{"formula": "O-site F dopant in amorphous InGaZnO (In/Ga/Zn = 2/1/2)", "case": "oxygen position formerly bound to gallium (1.80 Å), zinc (1.96 Å) and indium (2.10 Å)", "xc": "r²SCAN", "remark": "a learned potential made the glass; not checked against measurements; one site in one model; in a larger cell the conduction band may take its electrons", "(+/−) defect level below the bottom of the conduction band [eV]": -0.98}
{"formula": "gas-phase reaction AlH2Ph → AlH + C6H6", "xc": "transition-state theory on CCSD(T)//PBE0-D3(BJ)", "remark": "not checked against measurements", "log10 of the high-pressure-limit unimolecular rate constant k∞ in s⁻¹ at 200 °C": -19.2, "log10 of the high-pressure-limit unimolecular rate constant k∞ in s⁻¹ at 300 °C": -13.4, "log10 of the high-pressure-limit unimolecular rate constant k∞ in s⁻¹ at 400 °C": -9.4}
{"formula": "bare Pt(111) slab", "case": "reaction RuCp2 → Ru(C5H5)* + C5H5* (RuCp2 = bis(cyclopentadienyl)ruthenium), cell footprint 1.07 nm², gas pressure set to 10 Pa", "xc": "transition-state theory on optB88-vdW//r²SCAN+rVV10", "remark": "r2SCAN+rVV10 missed its lab check on sticking probabilities; a higher saddle may lie on the way; its electronic state is in doubt", "log10(k_rev/s⁻¹) at 250 °C": 7.9, "log10 of the fraction of impinging molecules that react at 250 °C": 0.0}
{"formula": "one F atom replacing one O atom in amorphous Ga-Zn oxide (Ga:Zn atomic ratio 1:5)", "case": "where the host O had bonds of 1.81 Å to Ga and 1.86 and 1.92 Å to Zn, Fermi level at the bottom of the conduction band, with respect to 1/2 F2 and 1/2 O2", "xc": "HSE06 (relaxed in HSE06)", "remark": "a learned potential made the glass; not checked against measurements; one site in one model; the ion has left its site, so it's more like an interstitial near a neutral vacancy", "formation energy in charge state -1 [eV]": -0.12}